First-principles data

At the DFT (r2SCAN) level, an O atom (bonded to 2 In, 1 Ga and 1 Zn; 2.76 Å from the defect) at interstitial H (charge -1; as H on metal; nearest metals In at 1.8 Å, Ga at 2.7 Å, Zn at 2.9 Å, Ga at 2.9 Å and In at 2.9 Å) in melt-quenched amorphous InGaZnO4 (quench rate 3 K/ps) (remark: not checked against measurements; a learned potential made the glass; usually not the lowest form at this charge; includes a lasting rearrangement of the glass; without the cell's charged background, about 0.2 eV higher per unit of positive charge; with the core hole its sign may differ) shows an O 1s binding energy shift in the initial-state approximation, relative to the O mean in the pristine film of 0.10 eV and an O 1s binding energy shift without final-state effects, relative to the same atom in the absence of the defect of -0.12 eV.
According to DFT (r2SCAN), an O atom (bonded to 2 Ga and 1 Zn; 2.71 Å from the defect) at an O vacancy (charge 0; the missing O was bonded to 2 Ga and 2 Zn; nearest metals Ga at 1.5 Å, Ga at 1.7 Å, Zn at 2.5 Å, Zn at 2.6 Å and Ga at 3.3 Å) in amorphous Ga-Zn-O with Ga:Zn = 5:1 (remark: not checked against measurements; a learned potential made the glass; with the core hole its sign may differ) has an O 1s binding energy shift in the initial-state approximation, relative to the O mean in the pristine film of -0.07 eV and an O 1s binding energy shift without final-state effects, relative to the same atom in the absence of the defect of 0.01 eV.
According to DFT (r2SCAN), an O atom (bonded to 1 In and 2 Ga; 3.05 Å from the defect) (the higher in shift of 2 such) at an O vacancy (charge +2; the missing O was bonded to 1 In and 2 Ga; nearest metals In at 2.1 Å, Ga at 2.2 Å, Ga at 2.3 Å, Ga at 2.7 Å and Ga at 3.2 Å) in amorphous In-Ga-O with In:Ga = 1:1 (remark: not checked against measurements; a learned potential made the glass; includes a lasting rearrangement of the glass; without the cell's charged background, about 0.2 eV higher per unit of positive charge; with the core hole its sign may differ) has an O 1s binding energy shift in the initial-state approximation, relative to the O mean in the pristine film of -0.11 eV and an O 1s binding energy shift without final-state effects, relative to the same atom in the absence of the defect of -0.09 eV.
According to DFT (r2SCAN), an O atom (bonded to 3 In and 1 Zn; 3.24 Å from the defect) at interstitial H (charge +1; as a hydroxyl; nearest metals Zn at 2.6 Å, In at 2.6 Å, In at 2.6 Å, Zn at 3.0 Å and Ga at 3.0 Å) in amorphous InGaZnO_x (In/Ga/Zn molar ratio 2/1/1) (remark: not checked against measurements; a learned potential made the glass; without the cell's charged background, about 0.2 eV higher per unit of positive charge; with the core hole its sign may differ) has an O 1s binding energy shift in the initial-state approximation, relative to the O mean in the pristine film of 0.10 eV and an O 1s binding energy shift without final-state effects, relative to the same atom in the absence of the defect of 0.10 eV.